{"formula": "Ag5Ga7Sr", "sg": "Imm2", "xc": "r²SCAN", "volume [Å³ per atom]": 18.6}
{"formula": "Fe6Ga2Ni", "sg": "Immm", "xc": "r²SCAN", "calculated band gap [eV]": 0.00}
{"formula": "BrFHg3", "sg": "Imm2", "xc": "r2SCAN+rVV10", "volume [Å³ per atom]": 26.6}
{"formula": "Mo3NbTi2", "sg": "Cmmm", "xc": "r²SCAN", "width of hyperbolic range [eV]": 0.00, "mean interband ε2 from 800 to 2500 nm": 40}
{"formula": "Nb2PdSe5", "sg": "C2/m", "xc": "r²SCAN", "electrons per atom (filled shells, Pd 4d)": 9.0, "band centre from the Fermi level (filled shells, Pd 4d) [eV]": -2.90, "electrons per atom (filled shells, Nb 4d)": 4.1, "band centre from the Fermi level (filled shells, Nb 4d) [eV]": -2.95, "electrons per atom (filled shells, Se 4p)": 4.3, "band centre from the Fermi level (filled shells, Se 4p) [eV]": -3.25}
{"formula": "HfTi3", "sg": "P63/mmc", "xc": "r²SCAN", "absorption of a small sphere in water (400 to 700 nm) [μm²/μm³]": 13, "absorption of a small sphere in water (700 to 1350 nm) [μm²/μm³]": 3.8}
{"formula": "bismuth scandate", "sg": "Pnma", "xc": "r²SCAN", "hole mass (along b) [m_e]": 1.0, "hole mass (along a) [m_e]": 3.1, "hole mass (along c) [m_e]": 4.0}
{"formula": "NPdTi2", "sg": "R3m", "xc": "r²SCAN", "nearest neighbours (Ti–N) [Å]": 2.06, "nearest neighbours (Ti–Pd) [Å]": 2.75}
{"formula": "GaMg6Zn5", "sg": "Cmmm", "xc": "r²SCAN", "width of hyperbolic range [eV]": 0.00, "mean interband ε2 from 800 to 2500 nm": 58}
{"formula": "C16H14N2O4Zn", "sg": "P-1", "xc": "r2SCAN+rVV10", "mean Bader charge (N) [e]": -1.35, "mean Bader charge (H) [e]": 0.08, "mean Bader charge (Zn) [e]": 1.33, "mean Bader charge (C) [e]": 0.33, "mean Bader charge (O) [e]": -1.26}
{"formula": "BaLa5Se6", "sg": "C2/m", "xc": "r2SCAN+rVV10", "plasma frequency [eV]": 4.27, "rms Fermi velocity [×10⁵ m/s]": 6.17, "resistivity times mean free path [×10⁻¹⁶ Ω m²]": 17.3, "lowest plasma frequency [eV]": 4.09, "highest plasma frequency [eV]": 4.50, "resistivity times mean free path along best axis [×10⁻¹⁶ Ω m²]": 15.8}
{"formula": "HfSe4Br2Cl4", "sg": "P-1", "xc": "r2SCAN+rVV10", "energy above hull [meV/atom]": 9, "cohesive energy [eV/atom]": 3.35, "density [g/cm³]": 4.12, "formation energy with spin-orbit coupling [eV/atom]": -1.011}
{"formula": "GeNSc4Si", "sg": "Cmcm", "xc": "r²SCAN", "nearest neighbours (Sc–N) [Å]": 2.11, "nearest neighbours (Sc–Ge) [Å]": 2.78, "nearest neighbours (Sc–Si) [Å]": 2.78}
{"formula": "Zr3Zn4Se", "sg": "I4/mcm", "xc": "r²SCAN", "reflectance (450 nm) [%]": 51, "reflectance (550 nm) [%]": 55, "reflectance (633 nm) [%]": 56, "reflectance (650 nm) [%]": 56}
{"formula": "FePdPt", "sg": "C2/c", "xc": "r²SCAN", "plasma frequency [eV]": 5.01, "rms Fermi velocity [×10⁵ m/s]": 5.15, "resistivity times mean free path [×10⁻¹⁶ Ω m²]": 12.3, "lowest plasma frequency [eV]": 4.75, "highest plasma frequency [eV]": 5.16, "resistivity times mean free path along best axis [×10⁻¹⁶ Ω m²]": 11.0}
{"formula": "As4Ca2Ni3Zn", "sg": "P-4m2", "xc": "r²SCAN", "unscreened plasma energy of free electrons [eV]": 3.66, "least unscreened plasma energy over polarisations [eV]": 2.56, "lowest plasmon [eV]": 16.59, "plasmonic quality −ε1/ε2 at 633 nm": 0.01, "sunlight absorbed by an opaque piece [%]": 48, "daylight through a 10 nm film [%]": 50}
{"formula": "MgPd7Sb2", "sg": "I4/mmm", "xc": "r²SCAN", "resistivity times mean free path along worst axis [×10⁻¹⁶ Ω m²]": 17.9}
{"formula": "NbSn2Ti5", "sg": "I4/mmm", "xc": "r²SCAN", "states at the Fermi level per eV per atom of its element (Ti 3d)": 0.93, "states at the Fermi level per eV per atom of its element (Nb 4d)": 0.47, "states at the Fermi level per eV per atom of its element (Sn 5s)": 0.010, "states at the Fermi level per eV per atom of its element (Sn 5p)": 0.25}
{"formula": "C14H13NO2", "sg": "P-1", "xc": "HSE", "calculated band gap [eV]": 3.04}
{"formula": "CLa2SnY", "sg": "P4/mmm", "xc": "r²SCAN", "electrons per atom (filled shells, Sn 5p)": 3.1, "band centre from the Fermi level (filled shells, Sn 5p) [eV]": -1.95, "electrons per atom (filled shells, C 2p)": 3.2, "band centre from the Fermi level (filled shells, C 2p) [eV]": -2.08}
{"formula": "Al2Ga2Mg", "sg": "I4/mmm", "xc": "r²SCAN", "formation energy [eV per atom]": -0.03}
{"formula": "Ca2PdPt3Sn4", "sg": "P-4m2", "xc": "r²SCAN", "unscreened plasma energy of free electrons [eV]": 4.79, "least unscreened plasma energy over polarisations [eV]": 3.25, "lowest plasmon [eV]": 12.23, "plasmonic quality −ε1/ε2 at 633 nm": 0.89, "sunlight absorbed by an opaque piece [%]": 34, "daylight through a 10 nm film [%]": 40}
{"formula": "TlAlIrO6", "sg": "P-31c", "xc": "r²SCAN", "mean Bader basin volume (Tl) [Å³]": 15.6, "mean Bader basin volume (Al) [Å³]": 3.1, "mean Bader basin volume (Ir) [Å³]": 10.6, "mean Bader basin volume (O) [Å³]": 12.4}
{"formula": "GaPd8Te2", "sg": "C2/m", "xc": "r²SCAN", "electrons per atom (filled shells, Pd 4d)": 9.3, "band centre from the Fermi level (filled shells, Pd 4d) [eV]": -2.83, "electrons per atom (filled shells, Ga 4s)": 1.2, "band centre from the Fermi level (filled shells, Ga 4s) [eV]": -7.16, "electrons per atom (filled shells, Ga 4p)": 2.1, "band centre from the Fermi level (filled shells, Ga 4p) [eV]": -3.61}
{"formula": "Ge4Hf4Ni", "sg": "C2/m", "xc": "r²SCAN", "states at Fermi level with spin-orbit coupling [per eV per atom]": 0.50}
{"formula": "Mn3Pt4Sc", "sg": "Pmma", "xc": "r²SCAN", "states at the Fermi level [per eV per atom]": 0.39}
{"formula": "FePd2Ti", "sg": "P4/mmm", "xc": "r²SCAN", "log moment slope with log volume": 0.97, "hydrostatic bulk modulus [GPa]": 172}
{"formula": "K3La3PaS8", "sg": "R-3m", "xc": "r2SCAN+rVV10", "energy above hull [meV/atom]": 36, "cohesive energy [eV/atom]": 5.26, "density [g/cm³]": 3.74, "formation energy with spin-orbit coupling [eV/atom]": -2.131}
{"formula": "AgSb6Te10", "sg": "R-3m", "xc": "r2SCAN+rVV10", "mean Bader charge (Ag) [e]": 0.20, "mean Bader charge (Sb) [e]": 0.59, "mean Bader charge (Te) [e]": -0.38}
{"formula": "FeMnO12P3Ti", "sg": "R3c", "xc": "r2SCAN+U", "formation energy [eV per atom]": -2.54}
{"formula": "GaMgYZn", "sg": "F-43m", "xc": "r²SCAN", "electrons per atom (filled shells, Ga 4p)": 2.9, "band centre from the Fermi level (filled shells, Ga 4p) [eV]": -2.65}
{"formula": "CuHfS3Tl", "sg": "Cmcm", "xc": "r²SCAN", "mean Bader charge (Tl) [e]": 0.69, "mean Bader charge (Cu) [e]": 0.45, "mean Bader charge (Hf) [e]": 2.22, "mean Bader charge (S) [e]": -1.12}